Q: What does r2SCAN+rVV10 give for the anatase polymorph of TiO2 with substitution of 1 Ti by Al and 1 O by Cl in every 8 formula units (lowest in energy of the arrangements tried, cell shape and volume relaxed, space group P1, parent anatase cell axes with a ≤ b) (remark: this method missed its lab check; the cell is polar, so this may be a frozen ferroelectric's response)?
A: The soft-mode fraction of the ionic dielectric constant along c is 0.28.

Q: What does DFT (LDA) give for the anatase polymorph of TiO2 with substitution of 1 Ti by La and 1 O by F in every 8 formula units (lowest-energy ordering found, mechanically free, monoclinic Cm, ideal anatase axes chosen so that a ≤ b) (remark: the same calculation in r2SCAN+rVV10 missed its lab check; functionals give different space groups; the cell is polar, so this may be a frozen ferroelectric's response)?
A: The soft-mode fraction of the ionic dielectric constant along c is 0.16.